Task: estimate the r2SCAN+U result for MgCoO2 [P4/m].
Answer: total magnetic moment per atom 0.00 μB/atom

Q: What does HSE give for Sr16PdTi15O48 [Fm-3m]?
A: The total magnetic moment per atom is 0.00 μB/atom.

Task: estimate the r2SCANh result for AuZn16Ge8Si8As31 [P1].
Answer: total magnetic moment per atom 0.00 μB/atom

Q: What does r²SCAN give for CaY4Ge4Te [Pmmn]?
A: The total magnetic moment per atom is 0.00 μB/atom.